Task: estimate the r2SCAN+rVV10 result for Sn2Nb2O7 (space group P-1).
Answer: net magnetic moment 0.00 μB per atom

Task: estimate the r2SCAN result for Hf3Mo2Si3 (space group P63/mcm).
Answer: net magnetic moment 0.00 μB per atom